r²SCAN run on BaCoGa2Mg (P4/mmm) finished: Ba magnetic moment = 0.08 μB, Co magnetic moment = 0.74 μB
r²SCAN+rVV10 run on AcPuRb2S4 (P2/m) finished: nearest-neighbour Pu–S distance = 2.84 Å, nearest-neighbour Ac–S distance = 2.98 Å, nearest-neighbour Rb–S distance = 3.31 Å
r²SCAN+U shifted to the HSE06 gap run on LaMn5O15Sr4 (C2/m) finished: long-wavelength refractive index = 4.09, high-frequency dielectric constant ε∞ = 16.7, optical birefringence (λ → ∞) = 3.346, birefringence value (Δn) at λ = 589 nm = 2.986, threshold energy for direct absorption of 1 per micrometer = 0.98 eV, calculated excess of the optical onset over the energy gap = 0.19 eV
r²SCAN run on CsH3KNa (P2_1/m) finished: hull distance = 21 meV per atom, cohesive energy Ec = 1.86 eV per atom, density = 2.46 g/cc